* lithium niobate-type magnesium titanium trioxide: rigid-ion Morse (force field) minimum optical phonon frequency ω_min at the Γ point (imaginary modes negative) 210.5 cm-1